perovskite PbTiO3, (111) film at 0% biaxial strain, space group Cm, pseudocubic axes a ≤ b ≤ c
functional: DFT (LDA)
remark: not checked against measurements
average a-axis polar displacement of titanium atoms: 0.030 Å
mean Ti polar displacement ⟨u_b⟩: 0.030 Å
avg. Ti polar shift ∥ c: 0.231 Å

Si(110) covered with hydrogen except at the reacting site, band of the bend of SiH bonded to three Si (2 modes per cell) at the reacting site before the step Cl* + H* → HCl(g) (at two top atoms that face each other across a trough (Ge-Cl and Ge-H)), 1.3 nm² supercell
functional: rev-vdW-DF2
remark: not checked against measurements
surface-normal component of the infrared intensity per cell: 1.4 km/mol

H-terminated Ge(110) (one H per top Ge) with 1.5 O per nm² adsorbed, reaction O(g) → O(surface), surface unit cell of 1.36 nm²
functional: rev-vdW-DF2//r2SCAN+rVV10
remark: r2SCAN+rVV10 missed its lab check on metals
average reaction energy from zero to this coverage: -5.70 eV

C2H3N3 binding to [Cr(C2H3N3)(H2O)5]³⁺ in water (giving [Cr(C2H3N3)2(H2O)4]³⁺ + H2O), ligand, in any protonation state: 1,2,4-triazole
functional: r2SCAN-D4/SMD//B3LYP-D4 with no outer waters
remark: the same calculation in ωB97M-V/SMD missed its lab check; the method's mean absolute error on like measurements is 10.1 log units
log K for binding at 25 °C: 4.0